DFT results

## wz-ZnO:Na,In with 8.33% Na and 8.33% In as percentages of all cation sites, cell and ions relaxed to zero stress, single Zn40Na4In4O48 SQS cell
DFT (PBEsol) results
remark: not checked against measurements; the gap is narrow, which makes responses unsure
static permittivity perpendicular to c (at fixed strain): 10.66
static permittivity along c (at fixed strain): 11.65

## wurtzite GaN with 33.3% Gd on the cation sublattice, (0001) layer biaxially strained by -2%, one Ga32Gd16N48 quasirandom cell, no configurational averaging
DFT-LDA results
remark: not checked against measurements
static permittivity perpendicular to c (at fixed strain): 12.29
static permittivity along c (at fixed strain): 14.12

## wurtzite AlN with 25% B on the cation sublattice, cell and ions relaxed to zero stress, single Al36B12N48 SQS cell
r2SCAN meta-GGA results
static permittivity perpendicular to c (at fixed strain): 8.85
static permittivity along c (at fixed strain): 11.56

## wurtzite GaN with 16.7% B on the cation sublattice, cell and ions relaxed to zero stress, single Ga40B8N48 SQS cell
HSE06 hybrid DFT results
remark: not checked against measurements
static permittivity perpendicular to c (at fixed strain): 9.60
static permittivity along c (at fixed strain): 11.25